Calculated properties

At the level of a mean-field microkinetic model on rev-vdW-DF2 (worse than guessing on published processes), thermal ALD of RuSi on Ru/Si-terminated CsCl-type RuSi(110) from RuH2(PF3)4, then SiHCl3, then H2 (doses: 10 Pa for 2 s then 100 Pa for 10 s then 100 Pa for 10 s, with 5 s purges) (remark: this model missed its lab check; growth from the precursor alone may be false; unlimited, CVD-like growth from an endless supply of gas, off the film's composition; not yet steady) shows a net growth per cycle (GPC) of Ru at 200 °C of 0.72 atoms/nm² and a net growth per cycle (GPC) of Si at 200 °C of 1.1 atoms/nm². At the PBEsol on r2SCAN geometries level, a beryllium dopant on a hafnium site in hafnium diboride (HfB2) [#191] (remark: not checked against measurements; may not be converged with the cell's size) shows a dissolution energy of Be with elemental bulk Be and Hf as reference states of 4.43 eV. At the HSE06 (partly with r2SCAN force constants) + T-matrix and Boltzmann transport level, a copper interstitial defect in corundum-type gallia (charge +1, no free-carrier scattering, 1e20 defects/cm³, averaged over directions) (remark: the same calculation in r2SCAN missed its lab check on dopants that give free carriers; the defect's scattering is probably a little low; rough, as an atom is too loosely held to be harmonic) shows a suppression of the phonon thermal conductivity at room temperature of 18 % and a thermal resistivity increment ΔW (300 K) of 14 m K/kW. According to transition-state theory on HSE06-D3(BJ)//r2SCAN+rVV10, the reaction Si2H6(g) → SiH3* + SiH3* (dissociative adsorption; SiH3 goes to the In atom and SiH3 to the P atom) at two top atoms that face each other across a trough (bare In and bare P) on clean InP(110) surface (1.47 nm² cell) (remark: r2SCAN+rVV10 missed its lab check on barriers) has a log10 reaction rate (s⁻¹ per free site, from the gas, 1 Torr, 400 °C) of 0.9, a log10 reaction rate (s⁻¹ per free site, from the gas, 1 Torr, 550 °C) of 1.0, a log10 reaction rate (s⁻¹ per free site, from the gas, 1 Torr, 700 °C) of 1.2, a log10(k_f/s⁻¹) at 400 °C starting from the adsorbed pre-reaction complex of 5.5, a log10(k_f/s⁻¹) at 550 °C starting from the adsorbed pre-reaction complex of 6.6 and a log10(k_f/s⁻¹) at 700 °C starting from the adsorbed pre-reaction complex of 7.4. At the r2SCAN on r2SCAN+rVV10 geometries level, a surface O atom (bonded to Ti, and to Si of the adsorbate; accepting an H bond from O; 0.1 Å above the adsorbate-free surface's top heavy atom) beside the adsorbed product of the step O-H* + SiH3(NiPr2) → O-SiH3* + HNiPr2 on hydroxylated anatase TiO2(001), with 4.7 terminal OH per nm² (coverage 0.78 per nm²) (remark: the real surface's full reconstruction is left out; the product may have lower forms) shows a ground-state Bader charge of O of -1.39 e and an O Bader charge (core-hole state, incl. hole charge) of -0.84 e. According to r2SCAN+rVV10, the reaction B-N + H2S → B-SH + H-N of one molecule with one B-N bond in sp²-bonded amorphous BN (at one 1.48 Å bond picked for a low transition state and for a low product, with the attacked B bonded to 3 N, and the leaving N to 3 B at angles of 102° and 143° to the bond) (remark: the glass is a bond-switching model; other bonds change too) has a ZPVE contribution to the reaction energy ΔE_r (w.r.t. the gas-phase reactant and guest-free glass) of 0.20 eV. According to DFT (r2SCAN), the beryllium-vacancy pair (Be_Al–V_Al) in wurtzite aluminium nitride (in its lowest form at each charge) (remark: the spin is unsure; not checked against measurements) has an Ω_rel at q = 0 of 1.5 Å^3, a formation energy sensitivity to equibiaxial tensile strain in the (001) plane for the defect with charge 0, ∂E_form/∂ε of 1 meV/%, a minimum ∂E_form/∂ε over orientations, uniaxial tension along [100] with lateral relaxation, charge state 0 of 0 meV/% and a highest slope of formation energy vs. tensile strain among defect orientations, uniaxial stress along [100], charge 0 of 2 meV/%. At the optB88-vdW//rev-vdW-DF2 level, the reaction SiH3CH3* → CH3* + SiH3* on Si-terminated tetragonal MoSi2(112) precovered with 3.6 (Cp) per nm² (1.65 nm² cell) (remark: the same calculation in rev-vdW-DF2 missed its lab check on clean surfaces' barriers; the layer rearranges into a higher form than its reference, and a lower one may exist; the barrier may be too high, as the path starts above the reactants' lowest state; the search may have missed a lower arrangement of the layer) shows an activation barrier for the back reaction starting from separately adsorbed products of 2.60 eV. At the hybrid DFT (HSE06) level, an iridium interstitial defect in zinc blende gallium(III) arsenide (charge +2, spin 1/2, about Cs symmetry, nucleus: As with 1 Ir at 2.42 Å and 3 Ga at 2.47 to 2.51 Å, 2.42 Å from the atom with the most spin, mean of 2 alike) (remark: rough, as it's sensitive to the k-mesh; the isotropic part lacks core polarization; in a test radical the isotropic part was over 25% off the all-electron value) shows a smallest-magnitude principal value of the ⁷⁵As hyperfine tensor of -1.26 MHz, an arsenic-75 hyperfine tensor eigenvalue with the middle absolute value of -11.3 MHz and a ⁷⁵As A-tensor principal value A_3 (ordered by increasing magnitude) of 39.7 MHz. According to DFT (r2SCAN), an In atom (bonded to 6 O at 2.03 to 2.54 Å) in amorphous indium-gallium oxide (2:1 In:Ga) (defect-free, quenched sample 7) (remark: such values missed their lab check, which had only other elements; a learned potential made the glass) has a C_Q(¹¹⁵In) of -351 MHz and a quadrupole asymmetry parameter η of 0.70. At the LAK on r2SCAN geometries level, a Zn atom (bonded to 4 O; 3.07 Å from the defect) at interstitial H (charge +1; as a hydroxyl; nearest metals Ga at 2.4 Å, Ga at 2.4 Å, Ga at 2.5 Å, Ga at 2.9 Å and Zn at 3.1 Å) in amorphous gallium-zinc oxide (5:1 Ga:Zn) (remark: such values missed their lab check; a learned potential made the glass) shows a C_Q(⁶⁷Zn) of -16.3 MHz. According to DD-r2SCAN, Au on Si's site next to Te on Si's site in diamond cubic Si [Fd-3m] (in its lowest form at each charge) has a trap level E_t − E_v (0/-) of 0.92 eV, a pressure coefficient of ε(0/-1) − E_V of -2 meV/GPa and a pressure coefficient of the energy separation from the (0/-1) level up to the CBM of -15 meV/GPa. At the PW6B95-D3(BJ)//ωB97X-D3(BJ) level, the oxidative addition reaction IrH(PF3)3 + HI → IrH2I(PF3)3 in the gas phase (remark: the same calculation in ωB97M-V missed its lab check on transition metals' reaction enthalpies) shows a ΔH of reaction at 298 K of -153.9 kJ/mol. According to a mean-field microkinetic model on rev-vdW-DF2 (worse than guessing on published processes), thermal ALD of Ni on Ni(111) using Ni(CH2CHCH2)Cp followed by O3 (doses: 10 Pa for 2 s then 100 Pa for 10 s, with 5 s purges) (remark: this model missed its lab check; the growth of metal is probably false, as such processes give oxides; may miss an oxide, with no Hubbard U; the model has no sink for the precursor's carbon, so any that stays limits growth; no sign that the precursor is stable; saturation is unsure, as dense layers rebuild the surface; rests on which adsorbates are assumed to crowd each other; the precursor may go on decomposing, so the real window may end far lower; the film may be impure) has a highest temperature of the ALD window, scanned from 50 to 400 °C of 400 °C. According to PBEsol on r2SCAN+rVV10 geometries, perovskite CaTiO3 with 4 Ca replaced by Na and 4 Ti by Nb in a supercell of 8 formula units (one quasi-random cell, stress-free, space group P1, pseudocubic axes a ≤ b ≤ c) (remark: not checked against measurements) has a mean Born dynamical charge of oxygen in the a direction of -3.11 e, an average Born dynamical charge of O along b of -3.04 e and a site-averaged BEC of O along c of -2.99 e. According to harmonic transition-state theory on rev-vdW-DF2, the reaction CuI* + Zn* → ZnI* + Cu* on Cu(111) (remark: this method missed its lab check on barriers; an adsorbate has partly split; no saddle, and the path may rise further) has a log10 of the reverse rate constant in s⁻¹ at 300 °C, per site at unit coverages of 12.2. At the DFT (r2SCAN) level, Cr at the (11-22)[1-100] symmetric tilt grain boundary of hcp Ru (one solute atom per 0.95 nm²) (remark: this method missed its lab check) shows a minimum segregation energy over all sites, relative to a substitutional site in bulk Ru (negative if bound) of -0.07 eV. At the r2SCAN+rVV10 level, the band of the twist of SiH2 bonded to two O (one mode per cell) at the reacting site after the step O-SiH3* + H2O → O-SiH2(OH)* + H2 (earlier: SiH3(NiPr2) binds at O-H and loses NiPr2 as HNiPr2) on amorphous InGaZnO4 slab bearing 6.9 OH per square nanometer of surface (1.2 nm² cell) (remark: one small patch, and a learned potential made the glass; the product may have lower forms) shows a contribution of the assigned motion to the band of 55 %. According to harmonic transition-state theory on RPBE//rev-vdW-DF2, the dissociation of adsorbed SiH4 into SiH3* and H* on Rh(111) bearing 1.3 hexafluoroacetylacetonate per nm² (1.57 nm² cell, hfac: hexafluoroacetylacetonate) (remark: an adsorbed state may be short-lived; only a state on top of the layer, and a chemisorbed one may have been missed; it may split as it lands; no saddle, as the path falls straight to the products; further bonds break past the saddle) has a log10(k_f/s⁻¹) at 200 °C of 13.0, a log10(k_f/s⁻¹) at 300 °C of 13.1 and a log10(k_f/s⁻¹) at 400 °C of 13.1. According to hybrid DFT (HSE06), an erbium dopant on a zirconium site in m-zirconium oxide (remark: the host's gap may be too narrow; not checked against measurements; 4f levels left out) has a trap level E_t − E_v (2+/+) of 0.45 eV, a trap depth E_c − E_t (2+/+) of 4.84 eV, a trap level E_t − E_v (+/-) of 0.90 eV and a trap depth E_c − E_t (+/-) of 4.38 eV. According to B3LYP-D4/C-PCM, the Ge–H bond-breaking reaction of GeH(SiH3)2–H, a cluster model for SiGe, with NH2O⁻(aq) (3 further explicit waters, etchant at 1 mol/L, direct path with no adduct) (remark: this method missed its lab check; ωB97M-V's barriers for Ge and SiGe are far above those from measured etch rates) has a ΔG(lower → upper point) at T = 25 °C using the barrier-determining pair from ωB97M-V of 129.0 kJ/mol. According to HSE06-D3(BJ)//r2SCAN+rVV10 with a ωB97M-V cluster correction, the etch step (*Si)GeH3 + *Ge-H → *Si + *Ge + GeH4(g) (GeH4 leaving, with a neighbour's H; once the site has reacted with 2 H2) on hydrogen-passivated Si0.5Ge0.5(100)-2×1 surface with a single H bonded to every dimer atom (at the Ge that starts bonded to H at 1.53, H at 1.53, H at 1.54 and Si at 2.40 Å, whose 2.40 Å bond breaks, 1.22 nm² cell) (remark: r2SCAN+rVV10 missed its lab check on desorption; may include the relief of strain in an etched pit; one random arrangement of the alloy) has a rxn energy (to sep. products) of 1.81 eV and an energy required to desorb the volatile reaction product of 0.35 eV. At the r2SCAN on r2SCAN+rVV10 geometries level, the reaction Si-CH3 + H2S → Si-SH + CH4 of one molecule with one Si-CH3 bond in non-crystalline SiC hydrogenated to 42 at.% H (cell formula Si40C44H60) (at one 1.85 Å bond picked for a low transition state, with the attacked Si bonded to 4 C, and the leaving C to 3 H and 1 Si at angles of 105°, 111° and 116° to the bond) (remark: the same calculation in r2SCAN+rVV10 missed its lab check on reaction energies; the glass is a bond-switching model) shows an E(reacted glass) + E(gas-phase by-product) − E(pristine glass) − E(gas-phase reactant) of -0.68 eV. According to DFT (r2SCAN), a Zn atom (bonded to 4 O at 1.91 to 2.02 Å) in a-InGaZnO (In:Ga:Zn = 5:1:3) (defect-free, quenched sample 5) (remark: such values missed their lab check; a learned potential made the glass) has a C_Q(⁶⁷Zn) of 10.1 MHz and a quadrupole asymmetry parameter η of 0.68.